Calculated properties

r2SCAN+rVV10 gives a neutral vacant Ti site (site 2 of 2) in NbWTi₂O₈ (Cmm2, orthorhombic) (24-site supercell, all Δμ = 0 relative to the elemental phases) an energy of formation of 3.81 eV.
PBEsol predicts that a neutral vacant Hf site (site 1 of 2) in Hf₄Nb₂Al₃C₃ (C2/c, monoclinic) (24-site supercell, all Δμ = 0 relative to the elemental phases) has an energy of formation of 5.26 eV.
PBEsol gives a neutral vacant Br site in MgMnBi₂S₄Br₂ (C2/m, monoclinic) (30-site supercell, all Δμ = 0 relative to the elemental phases) (remark: not the ground state) an energy of formation of 3.05 eV.
PBEsol gives a neutral vacant Ti site in TiFe₄In (F-43m, cubic) (24-site supercell, all Δμ = 0 relative to the elemental phases) (remark: doubtful) an energy of formation of 3.80 eV.
r²SCAN gives neutral Br on the Cl site in a sheet of ZrBrCl (36-site supercell, all Δμ = 0 relative to the elemental phases) an energy of formation of 0.42 eV.
r²SCAN gives a neutral vacant O site (next to 1 Hf and 2 Ti) in HfNbTi₂O₈ (C222, orthorhombic) (36-site supercell, all Δμ = 0 relative to the elemental phases) an energy of formation of 6.07 eV.
HSE06 gives a neutral vacant Si site in NbRh₅Si (P4/mmm, tetragonal) (28-site supercell, all Δμ = 0 relative to the elemental phases) (remark: doubtful: it includes the strain energy of another functional's geometry) an energy of formation of 5.48 eV.
MS-B86bl gives a neutral vacant Sn site in RuZnSn₄ (I4/mcm, tetragonal) (24-site supercell, all Δμ = 0 relative to the elemental phases) (remark: doubtful: it includes the strain energy of another functional's geometry) an energy of formation of 1.05 eV.
SOGGA predicts that a neutral Co vacancy (site 2 of 6) in Nb3MoCo8 (Cm) (36-atom cell, from the pure elements) (remark: doubtful: it includes the strain energy of another functional's geometry) has an energy of formation of 2.24 eV.
BEEF-vdW predicts that a neutral vacant O site (site 2 of 2) in Hf₄O (R-3, rhombohedral) (30-site supercell, μ_O at the O-rich limit) (remark: doubtful: it includes the strain energy of another functional's geometry) has an energy of formation of 5.47 eV.
rVV10 predicts that a neutral vacant Br site (site 2 of 2) in WTlOBr₄ (C2/m, monoclinic) (28-site supercell, all Δμ = 0 relative to the elemental phases) (remark: doubtful: the cell isn't fully relaxed) has an energy of formation of 2.51 eV.
PBEsol predicts that a neutral Mn vacancy in Mn2Zr2CGe2 (I4/mmm) (35-atom cell, from the pure elements) has an energy of formation of 1.88 eV.
r²SCAN predicts that neutral Al on the W site in Ti₂WAl (Fm-3m, cubic) (32-site supercell, all Δμ = 0 relative to the elemental phases) (remark: doubtful) has an energy of formation of -1.30 eV.
r²SCAN predicts that a neutral K vacancy (next to 2 Cs, 4 Cu, 5 K and 4 P) in CsK3Cu2P2 (Pm) (32-atom cell, from the pure elements) has an energy of formation of 0.83 eV.
r²SCAN predicts that neutral As on the P site in ordered HfAs₀.₅P₀.₅ (P6₃/mmc, hexagonal) (32-site supercell, all Δμ = 0 relative to the elemental phases) has an energy of formation of 0.80 eV.
MS-PBEl gives neutral Hg on the Mg site in ordered Mg₀.₂₅Hg₀.₇₅Se₀.₅Te₀.₅ (Cmm2, orthorhombic) (32-site supercell, all Δμ = 0 relative to the elemental phases) an energy of formation of 1.74 eV.
r2SCAN+rVV10 gives a neutral vacant Hf site (site 1 of 2) in CuInHf₂O₆ (R3, rhombohedral) (40-site supercell, all Δμ = 0 relative to the elemental phases) (remark: doubtful: it includes the strain energy of another functional's geometry) an energy of formation of 9.46 eV.
LDA gives a neutral vacant O site (site 10 of 14) in alpha-Y₂Si₂O₇ (44-site supercell, all Δμ = 0 relative to the elemental phases) (remark: doubtful: it includes the strain energy of another functional's geometry) an energy of formation of 6.33 eV.
MACE-MPA-0 (machine-learned potential) predicts that a neutral vacant Mg site (next to 4 Ca and 8 Mg) in CaMg₅La₂ (C2/m, monoclinic) (32-site supercell, all Δμ = 0 relative to the elemental phases) (remark: doubtful: it relaxed to a cell whose proportions differ from the given one's by over 8%) has an energy of formation of 1.29 eV.
PBEsol gives a neutral vacant O site in Y₃NO₃ (R-3m, rhombohedral) (28-site supercell, all Δμ = 0 relative to the elemental phases) an energy of formation of 6.70 eV.
mBEEF gives a neutral vacant Pd site (4-fold site) in Ca₂RhPd₃Ge₄ (P-4m2, tetragonal) (40-site supercell, all Δμ = 0 relative to the elemental phases) (remark: doubtful: it includes the strain energy of another functional's geometry) an energy of formation of 2.10 eV.
LDA predicts that neutral Ta on the vanadium site in Ta₂V₃Ni (R-3m, rhombohedral) (24-site supercell, all Δμ = 0 relative to the elemental phases) (remark: doubtful: it includes the strain energy of another functional's geometry) has an energy of formation of 0.24 eV.
LDA predicts that a neutral P-on-Ga antisite (site 5 of 5) in Ga5AlN2P4 (Cm) (36-atom cell, from the pure elements) (remark: doubtful: it includes the strain energy of another functional's geometry) has an energy of formation of 2.01 eV.
r²SCAN predicts that neutral interstitial N in Rh₃Cu₅ (R-3m, rhombohedral) (32-site supercell, μ_Rh at the Rh-rich limit) has an energy of formation of 0.58 eV.
r2SCAN+D3(BJ) predicts that a neutral Sn interstitial in Nb4AgSnC2 (P-6m2) (32-atom cell, from the pure elements) has an energy of formation of -0.06 eV.
MS-B86bl predicts that a neutral vacant O site (6-fold site) in Ba₃SrFe₂O₉ (P-3m1, trigonal) (45-site supercell, all Δμ = 0 relative to the elemental phases) (remark: not the ground state; doubtful: it includes the strain energy of another functional's geometry) has an energy of formation of 1.17 eV.
HSE06 predicts that a neutral vacant O site (site 2 of 3) in CaMg₃O₄ (Pmmm, orthorhombic) (32-site supercell, all Δμ = 0 relative to the elemental phases) has an energy of formation of 6.73 eV.
PBEsol predicts that neutral Ni on the Sb site in Ba₃NiSb₂O₉ (P-3m1, trigonal) (30-site supercell, all Δμ = 0 relative to the elemental phases) has an energy of formation of 3.96 eV.
LDA predicts that a neutral vacant Al site (site 2 of 2) in InAl₂N₃ (R3, rhombohedral) (24-site supercell, all Δμ = 0 relative to the elemental phases) (remark: doubtful: it includes the strain energy of another functional's geometry) has an energy of formation of 9.80 eV.
HSE06 predicts that a neutral vacant Ba site (site 2 of 3) in Ba₆In₂O (P2₁/c, monoclinic) (36-site supercell, all Δμ = 0 relative to the elemental phases) (remark: doubtful: it includes the strain energy of another functional's geometry) has an energy of formation of 0.72 eV.
HSE06 predicts that neutral Al on the Fe site (site 2 of 4) in Ti₃Fe₈Al (P3m1, trigonal) (36-site supercell, all Δμ = 0 relative to the elemental phases) (remark: doubtful: it includes the strain energy of another functional's geometry) has an energy of formation of -0.18 eV.
r²SCAN gives a neutral vacant Fe site in GdFeSi (P4/nmm, tetragonal) (24-site supercell, all Δμ = 0 relative to the elemental phases) (remark: doubtful) an energy of formation of 0.18 eV.